Within r2SCAN meta-GGA, Tl2U2O7 (C2/m) is found to have a ΔE_f of -2.6 eV per atom.
F6MnPb (#166) was studied in r²SCAN+U, where its crystal density equals 3.28 g/cm^3 and its energy above the lowest-energy combination of other phases equals 172 meV per atom.
Within r2SCAN meta-GGA, CaFe2O5 (#59) is found to have a V/N of 12 A^3/atom.
Within r2SCAN meta-GGA, O6Sr2VW (#87) is found to have a net spin moment of 0.0 μB per atom.
huebnerite MnO4W was studied in r²SCAN+rVV10, where its crystal density equals 7.44 g/cm^3, its energy above the lowest-energy combination of other phases equals -101 meV per atom and its E_coh equals 6.22 eV per atom. Experimentally, MnO4W (P2/c) has a density of 7.2 g/cm³ (monoclinic, 298 K).
O2V (#31) was studied in r²SCAN+U fit to orders, Monte Carlo, where its T_C (energy-mapping method) equals 114 K.
RbOH·3H2O (#6) was studied in r2SCAN meta-GGA, where its ΔE_f equals -1.2 eV per atom.
Within r²SCAN+rVV10, Bi2O12Th3Y2 (#139) is found to have a crystal density of 8.63 g/cm^3, an energy above the lowest-energy combination of other phases of 34 meV per atom and an E_coh of 6.90 eV per atom.